First-principles data

According to PBEsol+DMFT at 600 K with a fixed double counting, Sc4CoPd3Bi4 in P-43m (double counting: fixed, bands: pbesol, kelvin: 600) has a smaller of the magnetic-ion shares of the valence and conduction band edge states in DMFT, taken as 0 when no gap exists or a wide band sets it of 0.00 %. At the HSE06 level, SiB2O5 in Pbam shows a calculated minimum direct energy gap of 8.38 eV. At the r²SCAN level, silver(I) selenide in C2/m shows a net magnetic moment μ of 0.0 Bohr magnetons per atom. According to r²SCAN, VMnC in Pmn21 has a ΔHf of -0.3 eV per atom. According to r²SCAN, Mg5Si2O8F2 in P21/c has a bulk elastic modulus of 125 GPa. According to r²SCAN, Ba6SrI14 in R-3 has a ΔHf of -2.1 eV per atom. Experiment gives MnFe2O4 (Fd-3m) a saturation magnetisation of 0.515 T (298 K). Experiment gives MnFe2O4 (spinel, Fd-3m) an ordered moment of 4.6 μB (for Mn, 4.2 K, tetrahedral A-site average, about 81% Mn, rest Fe, neutron diffraction). At the r²SCAN level, Mn ferrite in R-3 shows a highest magnetic moment on any atom of 3.85 Bohr magnetons, a saturation magnetization of 0.00 T and an energy advantage of parallel spin alignment over the best alternative arrangement of -413 meV per magnetic atom. At the r²SCAN level, CaZrWN4 in P-1 shows a ρ_calc of 6.00 g/cm³ and an atomization energy per atom of 6.26 eV per atom. At the r2SCAN+rVV10 level, YAl3S6 in I41/acd shows a mean atomic volume of 20 Å^3/atom. According to r2SCAN+U, MnVO4 in C2/c has a calculated minimum direct energy gap of 1.49 eV. At the r²SCAN level, FeGa2N3 in Cmc21 shows a net magnetic moment μ of 0.0 Bohr magnetons per atom. At the r²SCAN level, Ge3WN6 in P1 shows a ρ_calc of 5.47 g/cm³, a signed distance to the hull of all other phases (positive above) of 227 meV per atom and an atomization energy per atom of 4.86 eV per atom. At the r²SCAN level, RbSrSi2NH6F22 in P1 shows an elastic shear modulus of 5 GPa and a tensile modulus of 13 GPa. At the r2SCAN+rVV10 level, HfRuTaO7 in P21/c shows a ΔHf of -2.6 eV per atom. According to r²SCAN, Hf2Mo2N in P4/mmm has a mean atomic volume of 15 Å^3/atom. At the r²SCAN level, Ba3Sr4Gd3Lu3NiTe12 in R3 shows a mean atomic volume of 36 Å^3/atom.